| crystal | symmetry | method | result |
|---|---|---|---|
| RbLiSnS2 | C2/m | r²SCAN+rVV10 shifted to the HSE06 gap | zero-frequency electronic refractive index 2.25; electronic dielectric constant 5.05; real refractive index (589 nm) 2.43; long-wavelength refractive-index anisotropy 0.265; Δn at 589 nm 0.366; energy at which direct absorption first reaches 1 per micrometre 2.60 eV |
| BiMoO4Br | C2/m | r²SCAN shifted to the HSE06 gap+SOC | zero-frequency electronic refractive index 2.21; electronic dielectric constant 4.88; real refractive index (589 nm) 2.32; long-wavelength refractive-index anisotropy 0.224; Δn at 589 nm 0.271; constringence 14 |
| MgGa2HfO6 | R3 | r2SCAN | electron effective mass mn* (density of states) 0.39 m₀; effective density of states at the conduction band edge at 300 K 6e+18 cm⁻³; energy separation between the two lowest conduction bands 1.80 eV; mh* 5.2 m₀; density of states effective mass of holes 12 m₀; Nv at 300 K 1.1e+21 cm⁻³ |
| LiBa2CuAs2 | P-6m2 | r²SCAN+rVV10 | mean Bader effective charge QB of Li 0.85 e; mean Bader effective charge QB of Ba 1.28 e; mean Bader effective charge QB of Cu -0.06 e; mean Bader effective charge QB of As -1.68 e |